initially bare Ge(100), with buckled dimers (p(2×2)), after adsorbing 1.6 S per nm², removal of one surface atom as GeS(g), 1.28 nm² cell; r2SCAN+rVV10 (remark: not checked against measurements; a rebuilt layer, which a real surface needn't reach; an upper bound); ΔE$_{removal}$ at the most favorable site found, with any ligands drawn from the surface 1.93 eV
H-terminated diamond(100)-(2×1), one H per dimer atom, after adsorption of 3.0 HF per nm², removal of one surface atom as CH2(g), 1.01 nm² surface cell; RPBE//r2SCAN+rVV10 (remark: not checked against measurements; a rebuilt layer, which a real surface needn't reach; an upper bound); ΔE$_{removal}$ at the most favorable site found, with any ligands drawn from the surface 5.03 eV
F-adsorbed Ru(10$\bar{1}$0) (θ = 13.1 F/nm², initially adsorbate-free surface), removal of one surface atom as Ru(g), 0.92 nm² surface cell; r2SCAN+rVV10 (remark: not checked against measurements; an upper bound; r2SCAN+rVV10's magnetism here may be an artefact); ΔE$_{removal}$ at the most favorable site found, with any ligands drawn from the surface 6.44 eV
OH-terminated MgO(111) (initial bridging hydroxyl density 13.1 nm⁻²) with HCl adsorbed at a coverage of 4.4 nm⁻², removal of one surface atom as H2O(g), 0.92 nm² surface cell; HSE06//r2SCAN+rVV10 (remark: not checked against measurements; a rebuilt layer, which a real surface needn't reach; an upper bound); ΔE$_{removal}$ at the most favorable site found, with any ligands drawn from the surface 0.71 eV
bare 2×2-reconstructed Si(111) containing adatoms and rest atoms, following fluorine adsorption to 10.4 × 10¹⁴ cm⁻², removal of one surface atom as SiF2(g), 1.53 nm² surface cell; rev-vdW-DF2//r2SCAN+rVV10 (remark: not checked against measurements; a rebuilt layer, which a real surface needn't reach; an upper bound); ΔE$_{removal}$ at the most favorable site found, with any ligands drawn from the surface 1.91 eV
hydroxylated α-Al2O3(1-102), with 4.1 terminal OH and 4.1 bridging OH per nm², after adsorbing 4.9 HF per nm², removal of one surface atom as H2O(g), 1.22 nm² surface cell; RPBE//r2SCAN+rVV10 (remark: not checked against measurements; an upper bound; the starting surface has a lower form); ΔE$_{removal}$ at the most favorable site found, with any ligands drawn from the surface 0.22 eV
α-quartz SiO2(0001) with 9.7 F per nm², after adsorbing 0.7 HF per nm², removal of one surface atom as SiF4(g), 1.44 nm² cell; r2SCAN+rVV10 (remark: not checked against measurements; a rebuilt layer, which a real surface needn't reach; an upper bound); ΔE$_{removal}$ at the most favorable site found, with any ligands drawn from the surface 1.83 eV
initially bare 4H-SiC(11$\bar{2}$0) slab + 14.9 O nm⁻², removal of one surface atom as SiO(g), 1.07 nm² surface cell; r2SCAN+rVV10 (remark: not checked against measurements; a lower structure may exist; a rebuilt layer, which a real surface needn't reach; an upper bound); ΔE$_{removal}$ at the most favorable site found, with any ligands drawn from the surface 7.01 eV